Computed values

* a-In-Zn-O (cation ratio In:Zn = 1:1), O atom (neighbours Zn at 1.95 Å (which has 4 O), Zn at 2.04 Å (4 O), In at 2.21 Å (5 O), In at 2.23 Å (6 O)), quenched structure 3, no defects: LAK ΔSCF on r2SCAN geometries (remark: not checked against measurements; a learned potential made the glass) ΔEB(O 1s) with respect to the pristine-film O average -0.16 eV